First-principles data

crystal  symmetry  system  method  remark  result
gas-phase dissociative electron attachment e⁻ + TaCl4(OMe) → TaCl3(OMe) + Cl⁻  -  -  r2SCAN-D4//ωB97X-D3(BJ)  not checked against measurements  thermodynamic energy threshold E_thr at 0 K 0.46 eV
the aqueous equilibrium [Al(H2O)6]³⁺ + F⁻ ⇌ [AlF(H2O)5]²⁺ + H2O  -  -  ωB97M-V/C-PCM//B3LYP-D4 with no outer waters  the same calculation in ωB97M-V/SMD missed its lab check  lg K for complex formation at 25 °C 30.5
initially bare cubic TaN(100), after adsorbing 20.8 Cl per nm²  -  removal of one surface atom as TaCl(g), 0.77 nm² cell  RPBE//r2SCAN+rVV10  not checked against measurements; a rebuilt layer, which a real surface needn't reach; an upper bound; r2SCAN+rVV10's magnetism here may be an artefact; the slab may be too thin; the starting surface has a lower form  ΔE_removal at the most favorable site found, with any ligands drawn from the surface 5.18 eV
β-Si3N4(0001) with 6.0 OH and 6.0 NH per nm²  -  surface O atom (bonded to Si, and to Hf of the adsorbate; level with the adsorbate-free surface's top heavy atom) beside the adsorbed product of the step O-H* + HfCl4 → O-HfCl3* + HCl, coverage 0.67 per nm²  PBEsol ΔSCF on r2SCAN+rVV10 geometries  its lab check passed, but had no case like this; the surface is metastable, as it has a lower form; the product may have lower forms  O 1s core-electron binding energy (CEBE) from the adsorbate-free substrate's vacuum level on a scale anchored to one measured line 537.43 eV
scandium trialuminide (Al₃Sc)  Pm3̄m, #221  free-standing 1.84 nm thick (100) film, 9 atomic layers, both faces Al-terminated, 300 K, current along [011]  r²SCAN  not checked against measurements  width-normalised Sharvin conductance G_Sh/W 11.5 G₀/nm; ballistic Landauer conductance per cross-sectional area G/A 0.485 ×10¹⁵ S/m²; ballistic G/A as a fraction of the bulk value 0.849; relative conductivity σ/σ_bulk (constant-τ approximation, same τ for both) 0.868
gaseous HfClBr2  -  name: dibromochlorohafnium  binary-encounter-Bethe (BEB) theory on Hartree-Fock orbitals with an ωB97M-V threshold  not checked against measurements; Hartree-Fock's electronic state may differ from DFT's  maximum total EI cross section 14.7 Å²; energy of the electron-impact ionisation cross-section maximum 64 eV
germanium (Ge)  Fd3̄m, #227  ordered alloy with Sn on 1 of 2 Ge sites, neutral GeSn cell of symmetry F-43m, in shear on (111) along [11-2], other stresses relaxed  r²SCAN  -  bond distance r_Ge–Sn (bond with the largest elongation, shear strain 17.5%) 2.695 Å; bond distance r_Ge–Sn (bond with the largest elongation, shear strain 21%) 2.701 Å; bond distance r_Ge–Sn (bond with the largest elongation, shear strain 24.5%) 2.705 Å; bond distance r_Ge–Sn (bond with the largest elongation, shear strain 28%) 2.712 Å; bond distance r_Ge–Sn (bond with the largest elongation, shear strain 31.5%) 2.720 Å
α-quartz silicon(IV) oxide  P3₂21, #154  Au incorporated on the Si sublattice, charge -3, atom: O with 1 Si at 1.60 Å and 1 Au at 2.04 Å, 2.0 Å from the defect  r2SCAN ΔSCF  such values missed their lab check  ΔBE(O 1s) vs. defect-free bulk -5.03 eV; initial-state O 1s binding-energy shift with respect to the pristine crystal -3.99 eV; core-hole screening component of the oxygen 1s XPS chemical shift vs. the defect-free crystal -1.04 eV
bare Au(111) surface  -  ordered monolayer of the thiol C18H38S (R-SH → RS* + ½ H2, R = octadecyl), 5.49 molecules per nm², 2 per cell  BEEF-vdW on rev-vdW-DF2 geometries  this kind of calculation missed its lab check; without the metal adatoms that real thiolates bind; such changes were mostly too negative; without the herringbone reconstruction  WF shift vs. uncoated substrate -1.40 eV
adsorbate-free α-Al₂O₃(0001)  -  ordered monolayer of the alcohol C12H26O (R-OH → RO* + H*, R = dodecyl, H* on a surface anion), 5.11 molecules per nm², 1 per cell  BEEF-vdW on rev-vdW-DF2 geometries  this kind of calculation missed its lab check; such changes were mostly too negative  Φ_coated − Φ_uncoated (step in E_vac at zero band bending) 1.42 eV
a bilayer of α-In2Se3 (fourfold side up) on α-In2Se3 (fourfold side down) in AbBcA BaCcB stacking  -  sites lettered from the bottom, anions in capitals, in an applied vertical field D/ε0, positive upward, atoms held fixed, steps are vacuum above minus below, without the applied field's own drop  DFT-LDA  not checked against measurements  potential step under an external out-of-plane electric field of -2 V/nm -3396.6 mV; potential step under an external out-of-plane electric field of -1 V/nm -1677.6 mV; potential step under an external out-of-plane electric field of -0.4 V/nm -646.5 mV; potential step under an external out-of-plane electric field of 0 V/nm 40.9 mV; potential step under an external out-of-plane electric field of 0.4 V/nm 728.2 mV; potential step under an external out-of-plane electric field of 1 V/nm 1759.2 mV
ZB indium monophosphide  -  In-site vacancy, net spin 1 μB at charge -2 and 0 μB at charge -3  DD-r2SCAN  the carrier changes its orbital on the way; such barriers missed their lab check, and real ones can be far lower  ΔE_b for electron capture, q = -2 (classical, from potential energy curves along the configuration coordinate) 0.00 eV; Marcus-theory energy barrier to electron capture, initial charge -2 0.02 eV; Marcus barrier for hole capture in charge state -3 0.31 eV